DFT results

CsIBr₂ (P6₃/mmc) / r2SCAN / E_form -1.2 eV atom⁻¹
LiAgBaSe₂ (Cmme) / PBEsol / lowest optical phonon frequency at Γ (imaginary shown as negative) -191.5 cm^-1 / mean high-frequency relative permittivity 7.778 / direction-averaged n(0) 2.789
ordered Sn₀.₅Ge₀.₅P (I4̄2d) / optB88-vdW / average DOS within approximately ±0.2 eV of the Fermi level 0.151 states/eV per atom
BaCaO2 (P4/mmm) / HSE06 / C33 159.3 GPa / C44 49.64 GPa / Hill-averaged Poisson ratio 0.265 / speed of sound (longitudinal, polycrystalline) 5.642 km/s / aggregate shear-wave velocity V_S 3.191 km/s / Debye temperature Θ_D from the average sound velocity 403.6 K
Al5S6 (C2/m) / r2SCAN / average DOS within approximately ±0.4 eV of the Fermi level 0.229 states/eV per atom
Zn₄PbS₃Se₂ (Imm2) / PBEsol (remark: doubtful) / conduction-band effective mass 0.57 mₑ
Ti₄W (C2/m) / EAM (force field) / G_H 50.83 GPa / VRH Young's modulus 135.7 GPa / Hill-averaged Poisson ratio 0.335 / speed of sound (longitudinal, polycrystalline) 5.352 km/s / aggregate shear-wave velocity V_S 2.669 km/s / Debye temperature Θ_D from the average sound velocity 343.6 K
Zr4WC4 (I4/m) / HSE06 (remark: without LO-TO splitting) / highest optical phonon frequency at Γ 692 cm^-1
Al₄AgPtSc₂ (Amm2) / SevenNet-0 (machine-learned potential) / average volume per atom 18 Å³ per atom
Pt₂Fe₅Mn (Pmmm) / r2SCAN / total magnetic moment per atom 2.4 Bohr magnetons per atom
Ta3VCo2 (Fmm2) / r2SCAN / average DOS within approximately ±0.2 eV of the Fermi level 0.892 states/eV per atom
Al₂Mo₅Ti (P4̄m2) / PBEsol / C33 398.6 GPa / C44 97.66 GPa / Hill-averaged Poisson ratio 0.276 / speed of sound (longitudinal, polycrystalline) 6.798 km/s / aggregate shear-wave velocity V_S 3.783 km/s / Debye temperature Θ_D from the average sound velocity 508.8 K